DFT results

formula	case	method	remark	result
(101) surface of α-cristobalite SiO2 with 4.9 Q³ silanols/nm²	band of the rock of CH3 bonded to C (mixed with the C-C stretch of CH2 bonded to C and Si; skeletal bend at Si bonded to C, two Cl and O; the lower in wavenumber of 2 such; one mode per cell) at the reacting site after the step O-H* + Si(nPr)Cl3 → O-Si(nPr)Cl2* + HCl, slab model with a cell area of 1.6 nm²	GGA-PBEsol	not checked against measurements; the product may have lower forms	IIR per cell (E ⊥ surface) 0.0 km/mol
Si(111):H with one H on every atop site	band of the rock of CH3 bonded to Si (mixed with the antisymmetric Si-C stretch of CH3 bonded to Si; the 2nd highest in wavenumber of 3 such; 2 modes per cell) at the reacting site after the step Si-H* + SiMe3(NMe2) → Si-SiMe3* + HNMe2, slab model with a cell area of 1.2 nm²	GGA-PBEsol	not checked against measurements; the product may have lower forms; rough, from few k-points	IIR per cell (in-plane, x + y) 9.1 km/mol